DFT results

| crystal | space group | theory | result |
|---|---|---|---|
| PbMgMnBr6 | P-31c | r2SCAN+U+rVV10 | normalized first moment of the occupied Br 4p projected density of states about the VBM -1.97 eV |
| Ti2CoPt2CuZn2 | P-4m2 | r2SCAN | atomic volume 13.9 Å³ per atom |
| C13H12ClNO3S | P-1 | r2SCAN+rVV10 | electric field gradient V_zz at N -9.36 ×10²¹ V/m²; η of the EFG at N 0.38; magnitude of the N quadrupole coupling constant 4.63 MHz; highest nuclear quadrupole resonance frequency of nitrogen 3.91 MHz; electric field gradient V_zz at S 4.52 ×10²¹ V/m²; η of the EFG at S 0.22 |
| Hf2Ru3Sb2 | R3m | HSE06 | computed minimum vertical gap between the valence and conduction bands 1.19 eV; computed E_g^SOC 1.05 eV; computed lowest direct bandgap including spin-orbit interaction 1.16 eV |
| Y3Mg3PtGe2 | P-62m | r2SCAN | ρλ figure of merit along the worst transport axis 56.1 ×10⁻¹⁶ Ω m² |
| RbPb2PuBr8 | P2/m | r2SCAN+U | Rb 4p orbital occupancy per atom 6.0; normalized first moment of the occupied Rb 4p projected density of states about the VBM -9.63 eV; Pb 6s orbital occupancy per atom 2.0; normalized first moment of the occupied Pb 6s projected density of states about the VBM -6.91 eV; Pb 6p orbital occupancy per atom 1.3; Pu 6d orbital occupancy per atom 1.8 |
| Sc5As4Te | Immm | r2SCAN | Sc 3d orbital occupancy per atom 1.8; As 4s orbital occupancy per atom 1.6; As 4s-band center vs. E_F (occupied states) -11.17 eV; As 4p orbital occupancy per atom 4.1; As 4p-band center vs. E_F (occupied states) -3.09 eV; Te 5s orbital occupancy per atom 1.7 |
| Mg2AgIn3 | Pmm2 | r2SCAN | average Bader volume of Mg 8.2 Å³; average Bader volume of Ag 27.3 Å³; average Bader volume of In 31.0 Å³ |